Simulation summary

optB86b-vdW run on parallel-stacked bilayer MoSe2 along the AbA BcB → AbA CaC sliding path, P⊥ = 0.5 GPa, sites bottom → top, anions uppercase (remark: not checked against measurements; sensitive to the choice of valence shells) finished: energy of a shear domain wall (Frenkel-Kontorova model) = 0.995 eV/nm, energy of a tensile domain wall (Frenkel-Kontorova model) = 1.590 eV/nm, width of a tensile domain wall (Frenkel-Kontorova model) = 5.51 nm
optB86b-vdW run on a bilayer of α-In2Se3 (fourfold side up) on α-In2Se3 (fourfold side down) sliding from AbBcA BaCcB to AbBcA CbAaC stacking, at +1% biaxial strain, sites lettered from the bottom, anions in capitals (remark: not checked against measurements; sensitive to the choice of valence shells) finished: energy of a shear domain wall (Frenkel-Kontorova model) = 0.699 eV/nm, energy of a tensile domain wall (Frenkel-Kontorova model) = 1.252 eV/nm, width of a tensile domain wall (Frenkel-Kontorova model) = 5.53 nm